Simulation summary

r2SCAN shifted to the HSE06 gap run on MgAl2O4 [Cm] finished: refractive index at long wavelengths = 1.67, electronic permittivity = 2.80, refractive index at 589 nm = 1.68, birefringence at long wavelengths = 0.001, birefringence at 589 nm = 0.001, Abbe number = 77 [measured: MgAl2O4 (Fd-3m): electronic permittivity 3 (from n squared); MgAl2O4 (cubic spinel, Fd-3m): refractive index 1.72 (ceramic)]
r2SCAN+rVV10 run on AsP [#164] finished: formation energy = 0.07 eV per atom
r²SCAN run on PdNiScSi3 [#139] finished: mean interband ε2 from 800 to 2500 nm = 29
r²SCAN run on Rb2ClF6 [#139] finished: largest spin moment within a sphere = 0.29 μB
r2SCAN+rVV10 run on Sc6BeBr10 [#2] finished: distance to the next valence band of its spin = 0.01 eV
r²SCAN run on Na2MoO6Se [#198] finished: energy above hull = 0.0 meV/atom, cohesive energy = 4.55 eV/atom, density = 3.63 g/cm³
r²SCAN run on Pr5Si3N9 [#64] finished: hole mass (along a) = 0.64 m_e, hole mass (along b) = 1.3 m_e, hole mass (along c) = 5.8 m_e
HSE run on CsPO3 [P21/c] finished: calculated band gap = 7.12 eV